CaLaN in P4/nmm, #129 / r2SCAN+rVV10 / average atomic basin volume of calcium from Bader analysis 22.5 Å³ / average atomic basin volume of lanthanum from Bader analysis 33.5 Å³ / average atomic basin volume of nitrogen from Bader analysis 17.9 Å³
Sc4Mo2Ga3C3 in C2/c, #15 / r²SCAN / average atomic basin volume of scandium from Bader analysis 10.5 Å³ / average atomic basin volume of molybdenum from Bader analysis 15.1 Å³ / average atomic basin volume of gallium from Bader analysis 23.2 Å³ / average atomic basin volume of carbon from Bader analysis 13.5 Å³
C8H6BrNS2 in P2_1, #4 / r2SCAN+rVV10 / average atomic basin volume of carbon from Bader analysis 10.0 Å³ / average atomic basin volume of hydrogen from Bader analysis 6.2 Å³ / average atomic basin volume of nitrogen from Bader analysis 15.3 Å³ / average atomic basin volume of sulfur from Bader analysis 25.5 Å³ / average atomic basin volume of bromine from Bader analysis 34.2 Å³
ScVFe in Imma, #74 / r²SCAN / average atomic basin volume of scandium from Bader analysis 11.6 Å³ / average atomic basin volume of vanadium from Bader analysis 16.4 Å³ / average atomic basin volume of iron from Bader analysis 19.6 Å³
Tb3Au5Zn in Cmcm, #63 / r²SCAN / average atomic basin volume of terbium from Bader analysis 16.5 Å³ / average atomic basin volume of gold from Bader analysis 24.6 Å³ / average atomic basin volume of zinc from Bader analysis 13.2 Å³
Th5Ge4As in I4/m / r²SCAN / average atomic basin volume of thorium from Bader analysis 24.6 Å³ / average atomic basin volume of germanium from Bader analysis 31.8 Å³ / average atomic basin volume of arsenic from Bader analysis 31.2 Å³
IrIn5 in I4/mcm, #140 / r²SCAN / average atomic basin volume of iridium from Bader analysis 23.6 Å³ / average atomic basin volume of indium from Bader analysis 22.4 Å³
CaNi2GeP in I4mm, #107 / r²SCAN / average atomic basin volume of calcium from Bader analysis 12.6 Å³ / average atomic basin volume of nickel from Bader analysis 13.2 Å³ / average atomic basin volume of germanium from Bader analysis 18.4 Å³ / average atomic basin volume of phosphorus from Bader analysis 18.7 Å³
Ti3CoTe in P21/m / r²SCAN / average atomic basin volume of titanium from Bader analysis 12.4 Å³ / average atomic basin volume of cobalt from Bader analysis 17.5 Å³ / average atomic basin volume of tellurium from Bader analysis 31.0 Å³
K2ZrBr4Cl2 in C2/m / r2SCAN+rVV10 / average atomic basin volume of potassium from Bader analysis 22.6 Å³ / average atomic basin volume of zirconium from Bader analysis 12.1 Å³ / average atomic basin volume of bromine from Bader analysis 37.9 Å³ / average atomic basin volume of chlorine from Bader analysis 32.1 Å³
AgCrTe4 in P2/m, #10 / r2SCAN+rVV10 / average atomic basin volume of silver from Bader analysis 20.4 Å³ / average atomic basin volume of chromium from Bader analysis 12.4 Å³ / average atomic basin volume of tellurium from Bader analysis 33.2 Å³
SrPdAgSn2 in I-4m2 / r²SCAN / average atomic basin volume of strontium from Bader analysis 20.6 Å³ / average atomic basin volume of palladium from Bader analysis 24.7 Å³ / average atomic basin volume of silver from Bader analysis 23.3 Å³ / average atomic basin volume of tin from Bader analysis 27.4 Å³